Simulation summary

Calculations on the (010) surface of Sc3In2Se6 in C2/m (11.5 Å film) with DFT-PBEsol yield a work function of 5.0 eV. Calculations on Ti4AgAl5(110) surface in P4/mmm (6.0 Å thick film) with DFT-PBEsol yield a work function of 4.2 eV. With DFT-PBEsol, we obtain for the (010) surface of Sn6AsTe3S2 in C2/m (12.7 Å film) a work function of 4.6 eV. Calculations on the (110) surface of HfTiNbSn in P4mm (4.9 Å film) with r2SCAN+SOC yield a work function of 4.6 eV. Calculations on HfCo6Ga5(010) surface in Cmmm (12.2 Å thick film) with DFT-r2SCAN yield a work function of 4.8 eV. Calculations on Pt6Zn8Al(0001) surface in R-3 (10.3 Å thick film) with DFT-PBEsol yield a work function of 4.3 eV. Calculations on Au3Ag2In2(001) surface in P-1 (13.2 Å thick film) with DFT-PBEsol yield a work function of 4.1 eV. With DFT-r2SCAN, we obtain for Ti4Rh5Al(110) surface in P4/mmm (8.2 Å thick film) a work function of 4.3 eV.